Computed values

## Y2PdSe (space group Cmcm)
DFT (r2SCAN) results
V_zz(Se): 2.50 ×10²¹ V/m²
Se-site field-gradient asymmetry parameter: 0.10